## clean Cu(111) surface, Cl atom (in ClSn; bonded to Sn, and to 2 Cu of the surface) of reacted SnCl4 (split into Cl2Sn (on Cu) and 2 × Cl (on Cu)), adsorbed at an areal density of 1.14/nm²
RPBE ΔSCF on r2SCAN+rVV10 geometries results
remark: not checked against measurements; other products may be lower
core-level Cl 2p3/2 binding-energy shift (relative to Cl bonded to Sn in gaseous SnCl4, after adding the adsorbate-free surface's work function): -3.22 eV

## gas-phase dissociative ionization e⁻ + SiH2(PMe3) → SiH2 + PMe3⁺ + 2 e⁻
B2GP-PLYP-D3(BJ)//ωB97X-D3(BJ) results
remark: not checked against measurements
thermochemical threshold energy at 0 K: 9.38 eV

## Gd,Ta co-doped antipolar orthorhombic Pbca HfO2 with 6.25% Gd and 6.25% Ta on the cation sites, zero stress, one Hf28Gd2Ta2O64 special quasirandom structure (SQS)
HSE06 on r2SCAN+rVV10 geometries results
remark: not checked against measurements
energy relative to the polar Pca21 phase: -12.8 meV per formula unit

## vacancy of Sb in free-standing monolayer antimonene (buckled honeycomb)
r2SCAN+rVV10 results
most stable charge with Fermi level in mid gap: 0.00 e

## Re(0001) with 5.7 Cl per nm² on its terrace, etch step *ReCl4 + *Cl → ReCl5(g) (the Re is an adatom, and takes Cl from the terrace), 1.05 nm² cell
RPBE//r2SCAN+rVV10 results
remark: not checked against measurements; a structure isn't fully relaxed; the saddle may be that of another motion
reverse barrier (from the adsorbed products): 0.25 eV

## surface-bound Al(N(CH3)2)Cl2 on IrAl (110), Al/Ir-terminated
detailed balance with unit sticking on optB88-vdW//rev-vdW-DF2 results
remark: the same calculation in rev-vdW-DF2 missed its lab check on binding energies
log10 of the desorption rate constant in s⁻¹ (200 °C): -8.6
log10 of the desorption rate constant in s⁻¹ (300 °C): -3.9
log10 of the desorption rate constant in s⁻¹ (400 °C): -0.7

## SiCl4 adsorbed on Ir(111), with a quarter layer of O in fcc hollows (2×2), coverage 0.98 per nm², intact
r2SCAN+rVV10 results
remark: not checked against measurements; at best metastable, as a reacted form is lower in r2SCAN+rVV10
adsorption energy (negative if bound): -0.68 eV

## a-HfO2 with a surface OH coverage of 6.7 per nm², inhibitor layer of butanoic acid (bound by nPrCOOH + OH* → C4H7O2* + H2O), 1.19 nm² slab cell, inhibitor loading 0.8 molecules/nm²
r2SCAN+rVV10 results
remark: one patch of a glass that a learned potential made
highest occupied level of the slab (relative to vacuum): -5.72 eV
lowest unoccupied level of the slab (relative to vacuum): -1.42 eV

## In at the Mo Σ3 (111) symmetric tilt GB with [1-10] tilt axis (bcc), one segregated atom for every 0.69 nm² of boundary
PBEsol results
remark: only its sign in r2SCAN was checked against measurements
Rice-Wang change in the work of separation per solute atom (negative if embrittling) (solute at its most stable site on either fracture surface): -1.25 eV

## non-crystalline HfO2 layer over a non-crystalline InGaZnO4 underlayer, Ga atom (bonded to 3 O at 1.87 to 1.94 Å and 1 In at 2.70 Å; 1.7 Å from the defect's centre; 6.8 Å into the amorphous InGaZnO4 from the interface) at an O vacancy (charge 0; 5.2 Å into the amorphous InGaZnO4 from the interface) in a stack
PBEsol ΔSCF on HSE06 geometries results
remark: atoms' shifts narrowly missed their lab check; one small model of the interface
core-level Ga 2p binding-energy shift (relative to the mean line inside the amorphous InGaZnO4 without the defect): -0.25 eV
initial-state part of the Ga 2p shift (relative to the mean line inside the amorphous InGaZnO4 without the defect): 0.39 eV
final-state (screening) part of the Ga 2p shift (relative to the mean line inside the amorphous InGaZnO4 without the defect): -0.64 eV

## Al in place of one Si atom in the top plane of the Si-terminated IrSi(011) surface, axes b < a < c
r2SCAN+rVV10 on rescaled rev-vdW-DF2 geometries results
remark: the same calculation in rev-vdW-DF2 missed its lab check on pure metals
substitution energy (Al taken from solid Al, Si returned to solid Si): 0.01 eV
segregation energy (from the like site 4.5 Å deep, negative if this site is favored): -0.30 eV

## OH-terminated amorphous SiO2 (4.1 OH nm⁻²), band of the symmetric C-H stretch of CH2 bonded to two C (mixed with the symmetric C-H stretch of CH3 bonded to O; one mode per cell) at the reacting site after the step O-H* + Si(nPr)(OMe)3 → O-Si(nPr)(OMe)2* + MeOH, 1.5 nm² per periodic cell
PBEsol results
remark: one small patch, and a learned potential made the glass; the product may have lower forms
mean length of the stretching bonds: 1.106 Å

## gas-phase dissociative ionization e⁻ + GaMe2(NMe2) → GaMe(NMe2) + CH3⁺ + 2 e⁻
CCSD(T)//ωB97X-D3(BJ) results
remark: not checked against measurements
thermochemical threshold energy at 0 K: 13.12 eV

## ZnInGaO4 (R3m), Rh on In's site
r2SCAN with HSE06 band edges results
highest stable charge: 2 e
lowest stable charge: 0.00 e

## diamond cubic Si, Pt_Si–O_i pair, charge +1, spin 1/2, about Cs symmetry, nucleus: Si with 4 Si at 2.35 to 2.37 Å, 6.03 Å from the atom with the most spin, mean of 2 alike
PBEsol on HSE06 geometries results
remark: probably depends on the cell's size; the isotropic part lacks core polarization
isotropic ²⁹Si hyperfine coupling a: -7.28 MHz
axial ²⁹Si hyperfine coupling b (A∥ = a + 2b): -2.50 MHz

## 2H-MoS2 (#194), F_S–H_i pair, 2H polytype, at the measured lattice, charge 0, Cs symmetry, local vibrational mode: the 2nd highest of 3
PBEsol results
harmonic wavenumber: 780 cm-1

## vacancy-compensated Zn-doped wurtzite Al0.75Sc0.25N (Zn on 6.25% of cation sites, vacancies on 2.08% of N sites), zero stress, one Al33Sc12Zn3N47 special quasirandom structure (SQS)
r2SCAN+rVV10 results
mean Bader charge of Al: 2.49 e
mean Bader charge of Sc: 1.89 e
mean Bader charge of Zn: 1.03 e
mean Bader charge of N: -2.30 e

## single Pd atom on freestanding graphene with a V3 defect
rev-vdW-DF2 on r2SCAN+rVV10 geometries results
remark: the same calculation in r2SCAN+rVV10 missed its lab check
binding energy (at its deepest site, against the free atom, positive if bound): 5.68 eV
energy relative to an adatom on the pristine sheet (at its deepest site): -4.38 eV

## gaseous RhMe(CO), name: carbonyl(methyl)rhodium
ωB97M-V//ωB97X-D3(BJ) results
Rh 5s share of the extra electron's orbital in the relaxed anion: 43 %
Rh 4d share of the extra electron's orbital in the relaxed anion: 41 %
C 2p share of the extra electron's orbital in the relaxed anion: 14 %
root-mean-square radius of the extra electron's orbital in the relaxed anion: 1.8 Å

## otherwise bare Y2O3(111) slab in the bixbyite structure carrying 9.3 adsorbed HCl per nm², removal of one surface atom as H2O(g), 1.94 nm² slab cell
rev-vdW-DF2//r2SCAN+rVV10 results
remark: not checked against measurements; a rebuilt layer, which a real surface needn't reach; an upper bound
removal energy (at the easiest site found, with any ligands taken from the surface): 0.74 eV

## (100) HfF4, ligand transfer F* + HCl → Cl* + HF, which hands Cl to a top Hf atom (originally bonded to 6 F), 1.52 nm² slab cell
transition-state theory on RPBE//r2SCAN+rVV10 results
remark: r2SCAN+rVV10 missed its lab check on barriers; the products lie above the transition state
log10 of the rate of crossing the barrier in s⁻¹ (from the gas at 1 Torr, per free site, 150 °C): -3.9
log10 of the rate of crossing the barrier in s⁻¹ (from the gas at 1 Torr, per free site, 250 °C): -2.7
log10 of the rate of crossing the barrier in s⁻¹ (from the gas at 1 Torr, per free site, 350 °C): -1.9

## monoclinic Bi2Ir (#14), r2SCAN-relaxed structure, b < a < c
HSE06 + Boltzmann transport with a constant mean free path results
remark: the same calculation in r2SCAN missed its lab check; without dispersion, so weakly bound layers or chains may lie too far apart; its Fermi surface is small, so slight doping could change this greatly; so anisotropic that a polycrystal's value can lie far from the mean
ordinary weak-field Hall coefficient at 295 K (negative if electron-like) (averaged over directions): 36.2 ×10⁻¹⁰ m³/C

## wurtzite AlN(0001) film sandwiched between two Ag(111) electrodes under short-circuit boundary conditions, 8 cation layers, fcc silver pseudomorphic to the film, single ferroelectric domain, abrupt junctions
PBEsol with a finer k-mesh on r2SCAN+rVV10 geometries results
remark: the same calculation in HSE06 missed its lab check; the electrode is strained by up to 5.3%; an electrode reconstructed
electron barrier (interface that the polarization points away from): 3.30 eV
electron barrier (interface that the polarization points toward): 2.14 eV
hole barrier (interface that the polarization points away from): 0.89 eV
hole barrier (interface that the polarization points toward): 2.05 eV

## CH2N(CH2)CHC adsorbate on Ni-terminated δ-Ni2Si(100) (lattice axes b < a < c)
rev-vdW-DF2 results
remark: this method missed its lab check
formation energy (against CH4(g), NH3(g) and H2(g)): 5.51 eV

## the aqueous reaction H2O + H14Si9 (SMILES [SiH2]1[SiH]2[SiH2][SiH]3[SiH2][SiH]1[SiH2][SiH]3[SiH2]2) → H16OSi9 (SMILES O[SiH]1[SiH2][SiH]2[SiH2][SiH]([SiH3])[SiH2][SiH]1[SiH2]2), undissociated molecules at 1 mol/L in pure water, no explicit solvent
LC-ωPBE-D3(BJ)/SMD//B3LYP-D4 results
remark: checked against only a few measurements
Gibbs energy of reaction at 25 °C: -26.2 kJ/mol

## α-Al2O3 (#167), Cu_i defect, most stable configuration of each charge state
r²SCAN results
remark: not checked against measurements
relaxation volume (charge +3, Fermi level at the valence band top): 14.6 Å³
relaxation volume (charge +3, Fermi level at the conduction band bottom): 38.5 Å³

## gas-phase ion-pair formation e⁻ + ZnEt(OMe) → Zn(OMe)⁻ + C2H5⁺ + e⁻
ωB97M-V//ωB97X-D3(BJ) results
remark: not checked against measurements
thermochemical threshold energy at 0 K: 9.26 eV

## isolated neutral Ca–Cd atom pair, head-on impact, CM-frame energies, lowest electronic state obtained
scalar-relativistic PBE0 results
remark: not checked against measurements
distance of closest approach (at 1000 eV): 0.596 Å
distance of closest approach (at 3000 eV): 0.4057 Å

## gas-phase reaction Al(CH2CHCH2)(C2H5)2 → AlH(CH2CHCH2)(C2H5) + C2H4
r2SCAN-D4//PBE0-D3(BJ) results
remark: the same calculation in ωB97M-V missed its lab check
reaction enthalpy at 298 K: 124.3 kJ/mol

## splitting of chemisorbed Al(CH3)3Cl into adsorbed Al(CH3)3 and a chlorine adatom on Al-terminated Al3Ta(110)
rev-vdW-DF2 results
remark: this method missed its lab check; only an estimate, as no saddle converged
activation barrier from the adsorbed reactant: 0.35 eV

## dissociative (e,2e) reaction of gas-phase PO2I leading to neutral POI and the O⁺ ion
CCSD(T)//ωB97X-D3(BJ) results
remark: not checked against measurements
thermochemical threshold energy at 0 K: 18.50 eV

## a Si dangling bond (backed by three Si) near the interface of Si2N2O on Si(001), 1.0 Å into the Si from interface 2, total charge 0, reaction: Si• + H2 → Si-H + H
r2SCAN + harmonic transition-state theory results
remark: one path at one site in one model; the released atom ends up bonded, not free; an end point may not be fully relaxed; only H's modes are counted; no tunnelling; the same calculation in HSE06 missed its lab check
kinetic isotope effect on the forward rate, hydrogen over deuterium (at 125 °C): 4.6
kinetic isotope effect on the forward rate, hydrogen over deuterium (at 400 °C): 2.8